the bond scission of adsorbed CHCCCHCO that gives CHCCCHC* and O* on iridium (100) was studied in rev-vdW-DF2, where its length of the breaking C-O bond in the transition state equals 2.02 angstrom, its magnitude of the TS imaginary frequency with the slab atoms held fixed equals 328 cm^-1, its net Bader charge of the adsorbate at the transition state equals -1.23 e and its ZPE correction to the forward barrier equals -0.06 eV.